When PrAsO4 [I41/a] is calculated with HSE (remark: without spin-orbit coupling), the N_v*K* (electrons, HSE06) is 1.2, the minimum eigenvalue of the electron effective mass tensor at the HSE06 level is 0.61 m0, the largest principal electron effective mass (HSE06) is 0.91 m0, the minimum vertical separation between the two lowest conduction bands near the CBM (HSE06) is 0.91 eV, the assured Fermi surface complexity factor for electrons from HSE06 is 1 and the assured DOS mass m_d* for electrons from HSE06 is 0.46 m0.
When Mg3MoN4 [Pmn21] is calculated with HSE, the N_v*K* (electrons, HSE06) is 1.8, the minimum eigenvalue of the electron effective mass tensor at the HSE06 level is 2.27 m0, the largest principal electron effective mass (HSE06) is 10.5 m0, the minimum vertical separation between the two lowest conduction bands near the CBM (HSE06) is 0.01 eV, the assured Fermi surface complexity factor for electrons from HSE06 is 1.1 and the assured DOS mass m_d* for electrons from HSE06 is 2.81 m0.
When CuTaO3 [No. 63] is calculated with HSE, the N_v*K* (electrons, HSE06) is 3.1, the minimum eigenvalue of the electron effective mass tensor at the HSE06 level is 0.34 m0, the largest principal electron effective mass (HSE06) is 14.01 m0, the minimum vertical separation between the two lowest conduction bands near the CBM (HSE06) is 0.15 eV, the assured Fermi surface complexity factor for electrons from HSE06 is 2.6 and the assured DOS mass m_d* for electrons from HSE06 is 0.99 m0.
We ran HSE on ZnBeSi2N4 [No. 7] and found that its N_v*K* (electrons, HSE06) is 1, its minimum eigenvalue of the electron effective mass tensor at the HSE06 level is 0.40 m0, its largest principal electron effective mass (HSE06) is 0.45 m0, its minimum vertical separation between the two lowest conduction bands near the CBM (HSE06) is 0.83 eV, its assured Fermi surface complexity factor for electrons from HSE06 is 1 and its assured DOS mass m_d* for electrons from HSE06 is 0.41 m0.
When CaGa2Sb2O7 [R32] is calculated with HSE, the N_v*K* (electrons, HSE06) is 7.3, the minimum eigenvalue of the electron effective mass tensor at the HSE06 level is 0.60 m0, the minimum vertical separation between the two lowest conduction bands near the CBM (HSE06) is 1.23 eV, the assured Fermi surface complexity factor for electrons from HSE06 is 7.3, the assured DOS mass m_d* for electrons from HSE06 is 3.40 m0 and the smallest vertical energy difference, up to 5 eV, between the electron band and the next band near the conduction band edge in HSE06 is 1.23 eV.
When Bi3O4Cl [C2/c] is calculated with HSE, the N_v*K* (electrons, HSE06) is 1, the minimum eigenvalue of the electron effective mass tensor at the HSE06 level is 0.36 m0, the largest principal electron effective mass (HSE06) is 0.70 m0, the minimum vertical separation between the two lowest conduction bands near the CBM (HSE06) is 0.34 eV, the assured Fermi surface complexity factor for electrons from HSE06 is 1 and the assured DOS mass m_d* for electrons from HSE06 is 0.44 m0.
We ran HSE on spinel ZnSc2O4 and found that its N_v*K* (electrons, HSE06) is 1, its minimum eigenvalue of the electron effective mass tensor at the HSE06 level is 0.46 m0, its largest principal electron effective mass (HSE06) is 0.46 m0, its minimum vertical separation between the two lowest conduction bands near the CBM (HSE06) is 0.67 eV, its assured Fermi surface complexity factor for electrons from HSE06 is 1 and its assured DOS mass m_d* for electrons from HSE06 is 0.45 m0.
We ran HSE on BaPr2PdO5 [No. 127] (remark: without spin-orbit coupling) and found that its N_v*K* (electrons, HSE06) is 5.1, its minimum eigenvalue of the electron effective mass tensor at the HSE06 level is 2.19 m0, its largest principal electron effective mass (HSE06) is 3.31 m0, its minimum vertical separation between the two lowest conduction bands near the CBM (HSE06) is 0.00 eV, its assured Fermi surface complexity factor for electrons from HSE06 is 5.1 and its assured DOS mass m_d* for electrons from HSE06 is 7.27 m0.